Within r2SCAN+rVV10, the reaction Hf(NMe2)4 → Hf(NMe2)3* + NMe2* (Hf(NMe2)4 = tetrakis(dimethylamido)hafnium) at a full inhibitor layer of (dimethylamino)dimethyl(octyl)silane (bound by SiMe2(nOct)(NMe2) → SiC11H26N* + CH3*; 1.3 per nm²) on bare W(110) (1.48 nm² cell) (remark: an unconfirmed saddle; the inhibitors move aside, over an unknown barrier) is found to have a length of the reacting Hf–N bond in the transition-state structure of 3.49 Å and a length of the reacting N–W bond in the transition-state structure of 2.11 Å.
The reaction O-H* + Cu(dmap)2 → O-Cu(dmap)* + Hdmap (Cu(dmap)2 = bis(1-dimethylamino-2-propoxo)copper) at a full inhibitor layer of (dimethylamino)trimethylsilane (bound by SiMe3(NMe2) + H* → SiC3H9* + C2H7N; 0.7 per nm²) on SiOCH model surface of methylated a-SiO2 (2.8 Si-CH3/nm², 1.4 OH/nm²) (1.45 nm² cell, gas at 10 Pa) was studied in transition-state theory on ωB97M-V//r2SCAN+rVV10 (remark: not checked against measurements; one patch of a glass that a learned potential made; the slab may have a lower form; with estimated vibrations), where its Arrhenius activation energy E_a with the adsorbed state as initial state, T = 250 °C equals 0.53 eV, its log10 k_fwd (k_fwd in s⁻¹, adsorbed reactant) at 250 °C equals 7.2, its log10(k_rev/s⁻¹) at 250 °C equals 9.8, its Arrhenius desorption energy E_des of the gaseous product, T = 250 °C equals 1.19 eV, its log10 k_des (k_des in s⁻¹) for the gaseous product at 250 °C equals 7.8 and its decadic logarithm of the reaction probability per incident molecule at 250 °C equals -5.2.
Within r2SCAN+rVV10, an inhibitor layer of benzoic acid (bound by PhCOOH + OH* → C7H5O2* + H2O) on a-HfO2 slab with 6.7 surface OH per nm² (1.19 nm² cell) (remark: this method missed its lab check on layers' densities and losses; one patch of a glass that a learned potential made) is found to have a mean reaction energy of the molecules added between 0 and 0.8 per nm² of -0.76 eV.
The reaction MoO2Cl2 → MoO2Cl2* (between the inhibitors) at a full inhibitor layer of p-toluidine (bound by toluidine → C7H8N* + ½ H2; 5.6 per nm²), less one molecule per cell, on bare TiN(100) slab (1.78 nm² cell, gas at 10 Pa) was studied in transition-state theory on r2SCAN+rVV10 (remark: not checked against measurements; from a constrained structure, not a true saddle; the top may be a constrained point on the way into the layer; with estimated vibrations), where its log10(net TOF / s⁻¹) at 250 °C, without competing reactions equals -10.7, its log10(net TOF / s⁻¹) at 400 °C, without competing reactions equals -8.7 and its log10(net TOF / s⁻¹) at 550 °C, without competing reactions equals -7.4.
Within transition-state theory on r2SCAN+rVV10, Si2Cl6 adsorbed on a full inhibitor layer of aniline (bound by aniline → C6H6N* + ½ H2; 5.4 per nm²), less one molecule per cell, on clean Cu(111) (1.48 nm² cell, gas at 10 Pa) (remark: not checked against measurements; with estimated vibrations) is found to have a log10 of the equilibrium fractional coverage of the molecular (non-dissociated) precursor state at 400 °C, ignoring its reactions of -10.6.
Within transition-state theory on r2SCAN+rVV10, the reaction Ru(EtCp)2 → C14H17Ru* + H* (by C-H scission; Ru(EtCp)2 = bis(ethylcyclopentadienyl)ruthenium) at a full inhibitor layer of butyl(dimethylamino)dimethylsilane (bound by SiMe2(nBu)(NMe2) → SiC8H20N* + ½ H2; 1.9 per nm²), less one molecule per cell, on bare Ru(0001) (1.57 nm² cell, gas at 10 Pa) (remark: not checked against measurements; an unconfirmed saddle; the inhibitors move aside, over an unknown barrier; with estimated vibrations) is found to have a log10(net TOF / s⁻¹) at 150 °C, without competing reactions of 3.5, a log10(net TOF / s⁻¹) at 250 °C, without competing reactions of 2.8 and a log10(net TOF / s⁻¹) at 350 °C, without competing reactions of 2.1.
Within transition-state theory on r2SCAN+rVV10, tetrakis(dimethylamido)hafnium adsorbed on a full inhibitor layer of 1,2-ethanedithiol (bound by ethanedithiol + NH2* → C2H5S2* + NH3; 3.4 per nm²), less one molecule per cell, on amorphous Si3N4 with 4.3 NH2 and 4.3 NH per nm² (1.16 nm² cell) (remark: not checked against measurements; one patch of a glass that a learned potential made; the reference layer relaxed to a lower form; the slab has a lower form; with estimated vibrations) is found to have a k_B T² d ln k_des/dT for molecular desorption at 250 °C of 0.89 eV, a log10 A (s⁻¹), molecular desorption, 250 °C of 20.4, a log10(k_des/s⁻¹) for molecular desorption at 150 °C of 9.7 and a log10(k_des/s⁻¹) for molecular desorption at 250 °C of 11.8.